Q: What does rev-vdW-DF2//r2SCAN+rVV10 give for the reaction C2H2(g) → C2H2* (addition to dangling bonds; one C atom bonds to each site) at two neighbouring top atoms (bare Si and bare Si) on otherwise H-passivated 4H-SiC(0001) (0.98 nm² cell) (remark: not checked against measurements; its electronic state is in doubt)?
A: The reaction energy (from the separated reactants to the product) is -4.31 eV.

Task: estimate the optB88-vdW//rev-vdW-DF2 result for the dissociation of adsorbed 1,3-cyclohexadiene into adsorbed cyclo[CH<sub>2</sub>CHCHCHCHCH] and adsorbed H on Mo(321) (chd: 1,3-cyclohexadiene) (remark: not checked against measurements).
Answer: reaction energy (each species adsorbed separately) -0.44 eV